Simulation summary

cubic diindium trioxide, Zn-for-In substitution (Zn_In), charge +1, spin 1, on the In site with 6 O at a mean 2.19 Å, about C2 symmetry, nucleus: In with 6 O at 2.15 to 2.26 Å, 2.26 Å from the atom with the most spin, mean of 2 alike by hybrid DFT (HSE06) (remark: a lower, rearranged state exists; the isotropic part lacks core polarization) => isotropic ¹¹⁵In hyperfine coupling a -33.9 MHz, axial ¹¹⁵In hyperfine coupling b (A∥ = a + 2b) -1.02 MHz
indium gallium zinc oxide (InGaZnO₄) (P2/m), Al-Zn pair (Al_Ga–Zn_Ga), Ga and Zn ordered in rows, charge 0, spin 1/2, about Cs symmetry, nucleus: In with 6 O at 2.15 to 2.23 Å, 4.42 Å from the atom with the most spin, mean of 2 alike by DD-PBE0 on HSE06 geometries (remark: the isotropic part lacks core polarization) => isotropic ¹¹⁵In hyperfine coupling a -14.2 MHz, axial ¹¹⁵In hyperfine coupling b (A∥ = a + 2b) 0.60 MHz